Calculated properties

- HfSnS₃Se (space group Imm2), (1 1 0) face, 10.4 Å film: r²SCAN+SOC electron affinity 5.05 eV
- Cu₂TiSeTe₂ (space group Cmc2₁): MACE-MPA-0 (machine-learned potential) formation energy -0.41 eV/atom
- YRhAl₄Ge₂ (space group R3̄m): DFT-PBEsol volume 18.9 Å³/atom
- PdPt₂Sb₂ (space group R3̄m), indium replacing antimony (In_Sb), 1 in 14: rev-vdW-DF2 (remark: doubtful: it includes the strain energy of another functional's geometry) substitution energy 0.04 eV
- Mo3InS3 (space group P63/m): PET-MAD-S 1.6 (machine-learned potential) elastic constant C44 8.85 GPa, Poisson's ratio (Hill average) 0.335, longitudinal speed of sound in a polycrystal 3.315 km/s, transverse speed of sound in a polycrystal 1.650 km/s, elastic Debye temperature 198.3 K
- In₂HfO₅, slab cut parallel to the (001) plane, about 11 Å thick (on the ordered crystal's own axes): DFT-PBEsol lattice constant a 3.945 Å, lattice constant b 10.78 Å, mean distance to the nearest neighbour 2.030 Å, height between the outermost atoms 8.522 Å
- KAg₂AlF₆ (space group R3̄), lead replacing aluminum (Pb_Al), 1 in 4: DFT-r2SCAN (remark: doubtful) substitution energy 7.46 eV
- In₂GaAl₂As₅ (space group C2/m): DFT-HSE06 (remark: doubtful: it includes the strain energy of another functional's geometry) formation energy -0.14 eV/atom
- Sr₂Pd₂Ga, slab cut parallel to the (100) plane, about 10 Å thick (on the ordered crystal's own axes), with Ba for the outermost Sr: DFT-PBEsol density of states within about 0.2 eV of the Fermi level 0.580 states/eV per atom
- Hf₂GeSiO₈ (space group Cmm2), vanadium replacing silicon, 1 in 4: DFT-r2SCAN calculated widest gap near the Fermi level 0.937 eV, calculated gap between filled and empty levels 0.937 eV
- Y₂GaSnGe (space group P2₁/m), cadmium replacing gallium (Cd_Ga), 1 in 6: DFT-HSE06 density of states within about 0.4 eV of the Fermi level 0.436 states/eV per atom
- SrPbPt2F12 (space group R-3m): r²SCAN-L (remark: doubtful: it includes the strain energy of another functional's geometry) energy of mixing from PbPtF6 and SrPtF6 in the R-3m structure -0.153 meV/atom
- L12 NbIr3, Bi incorporated on the Ir sublattice, sublattice concentration 1/24: DFT-r2SCAN substitution energy 3.50 eV
- rutile IrO₂, beryllium replacing iridium (Be_Ir), 1 in 8: DFT-r2SCAN lattice constant a 4.456 Å, lattice constant c 3.101 Å, mean distance from the doped site to its 6 nearest neighbours 1.890 Å, change in volume per atom -3.311 %
- Cu5Sb (space group C2/m), (010) surface, 7.5 Å film: DFT-r2SCAN work function 4.42 eV
- Li₆FeCl₈ (space group Fm3̄m), bromine replacing chlorine (Br_Cl) (6-fold site), 6.25% Br: SCAN+rVV10 (remark: doubtful: the average over energy may be far from the value at the Fermi level itself, and can even change the other way) density of states within about 0.4 eV of the Fermi level 0.022 states/eV per atom
- Sn₄GeSi₃ (space group Amm2), neutral interstitial fluorine (Fᵢ), 32-atom cell: vdW-DF-cx calculated gap between filled and empty levels 0.000 eV
- MgHg₂Te₃ (space group Cmc2₁), (1 0 0) face, 6.9 Å film: MACE-MPA-0 (machine-learned potential) surface energy 0.07 J/m2
- TiIrPt₂ (space group P4/mmm), neutral iridium vacancy (V_Ir), 32-atom cell, from the pure elements: DFT-PBEsol formation energy 1.81 eV
- ZrPdSi (space group P31m), Ga substituting for Si (next to 6 Pd and 3 Zr), 1 in 9: AM05 density of states within about 0.4 eV of the Fermi level 0.516 states/eV per atom
- Cu2InAlO4 (space group Pmma), neutral Cu-on-In antisite, 32-atom cell, from the pure elements: WC (remark: doubtful: it includes the strain energy of another functional's geometry) formation energy 2.37 eV
- GdCuO₂ (space group P6₃/mmc): DFT-HSE06 calculated widest gap near the Fermi level 3.792 eV, calculated gap between filled and empty levels 3.792 eV, largest spin moment on one atom 6.930 μB
- SrCaPtAu (space group F-43m), (110) surface, 10.2 Å film: DFT-HSE06 (remark: doubtful) density of states within about 0.2 eV of the Fermi level 0.323 states/eV per atom
- Zr₃NbC₂N₂ (space group P6̄m2), (112̄0) face, 7.9 Å film: DFT-HSE06 work function 3.63 eV
- BaAg₂SiSe₂Te₂ (space group C2), neutral antisite silicon on the tellurium sublattice (Si_Te), 32-atom cell, from the pure elements: r²SCAN+SOC (remark: doubtful: it includes the strain energy of another functional's geometry) formation energy 2.39 eV
- SrNi₂Ge₂ (space group I4/mmm), (1 0 1) face, 3.8 Å film: DFT-HSE06 (remark: doubtful: it includes the strain energy of another functional's geometry) surface energy 0.99 J/m2
- CaB2GeO6 (space group R-3), Bi substituting for Ge, 1 in 4: MS-PBEl net spin moment of the cell 1 μB, largest spin moment on one atom 0.224 μB
- Mg₃CdSn₂O₈ (space group Pm): DFT-PBEsol mean electronic relative permittivity 4.031, long-wavelength refractive index (mean over directions) 2.008
- BaSrPBr (space group R3m), neutral phosphorus vacancy (V_P), 28-atom cell: DFT-r2SCAN mean outward shift of the defect site's first shell of neighbours 0.077 Å, largest shift of a host atom 0.095 Å
- Sn2Te5 (space group C2/m), (100) surface, 17.5 Å film: optB86b-vdW (remark: doubtful: it includes the strain energy of another functional's geometry) surface energy 0.21 J/m2
- Ta₂Nb₂V₃C₇ (space group R3̄m): DFT-PBEsol density of states within about 0.4 eV of the Fermi level 0.456 states/eV per atom, shear modulus (Hill average) 211.7 GPa, Young's modulus (Hill average) 521.3 GPa, elastic constant C11 594.8 GPa, elastic constant C12 166.9 GPa, elastic constant C13 211.2 GPa
- K₂Li₄SbAs (space group Pmm2): DFT-PBEsol mean distance from Sb to its 6 nearest neighbours 2.770 Å